r2SCAN+rVV10 with HSE06 band edges predicts that P-3m1 CaO2H2(0001) on P63/mmc GaS(0001) has a VBM of CaO2H2 relative to GaS of -0.0333 eV and a CBM of CaO2H2 relative to GaS of 3.83 eV. r2SCAN+rVV10 with HSE06 band edges predicts that BST50 (100) (I4mm) [perovskite (110)] on top of copper indium sulfide (110) (I-42d) has a VBM of BaSrTi2O6 relative to CuInS2 of -2.49 eV and a CBM of BaSrTi2O6 relative to CuInS2 of -0.369 eV. r2SCAN+rVV10 with HSE06 band edges gives lead titanate (210) (P4mm) on top of barium calcium tungstate (110) (I4/m) a VBM of PbTiO3 relative to Ba2CaWO6 of 1.36 eV and a CBM of PbTiO3 relative to Ba2CaWO6 of -0.0277 eV. r2SCAN+rVV10 with HSE06 band edges gives ThCu2P2 (0001) (P-3m1) on top of indium phosphide (111)B (F-43m) a VBM of ThCu2P2 relative to InP of 0.464 eV and a CBM of ThCu2P2 relative to InP of -0.568 eV. r2SCAN+rVV10 with HSE06 band edges gives Al5C3N (0001) (P63/mmc) on top of molybdenum diselenide (0001) (P63/mmc) a VBM of Al5C3N relative to MoSe2 of 0.447 eV and a CBM of Al5C3N relative to MoSe2 of 1.35 eV. r2SCAN+rVV10 with HSE06 band edges predicts that RbYS2 (10-11) (R-3m) on top of tin dioxide (100) (P42/mnm) has a VBM of RbYS2 relative to SnO2 of 2.28 eV and a CBM of RbYS2 relative to SnO2 of 2.65 eV. r2SCAN+rVV10 with HSE06 band edges predicts that P4/nmm SnO(001) on P4mm PbTiO3(210) has a VBM of SnO relative to PbTiO3 of 1.60 eV and a CBM of SnO relative to PbTiO3 of -1.01 eV. r2SCAN+rVV10 with HSE06 band edges predicts that F-43m BAs(110) on F-43m ZnS(110) has a VBM of BAs relative to ZnS of 1.88 eV and a CBM of BAs relative to ZnS of 0.233 eV. r2SCAN+rVV10 with HSE06 band edges gives KNdS2 (0001) (R-3m) on top of gallium arsenide (111)B (F-43m), fit 2 (remark: 4f levels left out) a VBM of KNdS2 relative to GaAs of -1.34 eV and a CBM of KNdS2 relative to GaAs of 0.427 eV. r2SCAN+rVV10 with HSE06 band edges predicts that AlInN2 (100) (Pmc21) [wurtzite (11-20)] on top of tungsten diselenide (0001) (P63/mmc) has a VBM of AlInN2 relative to WSe2 of -0.431 eV and a CBM of AlInN2 relative to WSe2 of 0.669 eV. r2SCAN+rVV10 with HSE06 band edges predicts that thulium oxysulfide (0001) (P-3m1) on top of GST (0001) (P-3m1) (remark: 4f levels left out) has a VBM of Tm2O2S relative to Ge2Sb2Te5 of -1.22 eV and a CBM of Tm2O2S relative to Ge2Sb2Te5 of 2.58 eV. r2SCAN+rVV10 with HSE06 band edges gives indium monosulfide (010) (Pnnm) on top of magnesium ditelluride (110) (Pa-3) a VBM of InS relative to MgTe2 of -0.551 eV and a CBM of InS relative to MgTe2 of -0.405 eV. r2SCAN+rVV10 with HSE06 band edges gives CdZnTe2 (112) (P-4m2) [zincblende (110)] on top of aluminum niobate (001) (C2/m), fit 2 a VBM of CdZnTe2 relative to AlNbO4 of 3.49 eV and a CBM of CdZnTe2 relative to AlNbO4 of -0.0937 eV. r2SCAN+rVV10 with HSE06 band edges predicts that digallium pentatelluride (101) (I4/m) on top of copper gallium diselenide (110) (I-42d) has a VBM of Ga2Te5 relative to CuGaSe2 of -0.0480 eV and a CBM of Ga2Te5 relative to CuGaSe2 of 0.0833 eV. r2SCAN+rVV10 with HSE06 band edges predicts that boron subarsenide (10-11) (R-3m) on top of zinc orthostannate (100) (Imma) [spinel (110)] has a VBM of B6As relative to Zn2SnO4 of 1.17 eV and a CBM of B6As relative to Zn2SnO4 of 1.75 eV. r2SCAN+rVV10 with HSE06 band edges gives F-43m YPtSb(110) on Pnma La2TiO5(001), fit 2 a VBM of YPtSb relative to La2TiO5 of 3.71 eV and a CBM of YPtSb relative to La2TiO5 of -0.743 eV. r2SCAN+rVV10 with HSE06 band edges gives R-3m La2GeI2(0001) on Fd-3m Si(111) a VBM of La2GeI2 relative to Si of 0.109 eV and a CBM of La2GeI2 relative to Si of -0.371 eV. r2SCAN+rVV10 with HSE06 band edges gives strontium peroxide (001) (I4/mmm) on top of lead telluride (100) (Fm-3m) a VBM of SrO2 relative to PbTe of -1.65 eV and a CBM of SrO2 relative to PbTe of 2.67 eV. r2SCAN+rVV10 with HSE06 band edges predicts that R3m CsGeI3(11-20) on I-42d CuInS2(101) has a VBM of CsGeI3 relative to CuInS2 of 0.0483 eV and a CBM of CsGeI3 relative to CuInS2 of -0.0719 eV. r2SCAN+rVV10 with HSE06 band edges gives tungsten diselenide (0001) (P63/mmc) on top of Bi2MoO6 (100) (Pca21) a VBM of WSe2 relative to Bi2MoO6 of 2.57 eV and a CBM of WSe2 relative to Bi2MoO6 of 0.941 eV. r2SCAN+rVV10 with HSE06 band edges gives magnesium silicon arsenide (100) (I-42d) on top of gadolinium indate (11-20) (P63cm) (remark: 4f levels left out) a VBM of MgSiAs2 relative to GdInO3 of 2.50 eV and a CBM of MgSiAs2 relative to GdInO3 of 0.714 eV. r2SCAN+rVV10 with HSE06 band edges predicts that aluminum arsenide (110) (F-43m) on top of CaGa2As2 (11-20) (R-3m) has a VBM of AlAs relative to CaGa2As2 of -1.66 eV and a CBM of AlAs relative to CaGa2As2 of -0.0801 eV. r2SCAN+rVV10 with HSE06 band edges predicts that dicopper tin trisulfide (010) (Cc) on top of silicon (110) (Fd-3m) has a VBM of Cu2SnS3 relative to Si of 0.114 eV and a CBM of Cu2SnS3 relative to Si of -0.399 eV. r2SCAN+rVV10 with HSE06 band edges gives Pnnm FeP2(001) on P63/mmc WSe2(0001) a VBM of FeP2 relative to WSe2 of -0.176 eV and a CBM of FeP2 relative to WSe2 of 0.0228 eV.